Computed values

At the PBEsol level, the (0001) face of phenacite-type Ge3N4 (film thickness 7.7 Å) shows a conduction band minimum below the vacuum level of 5.1 eV.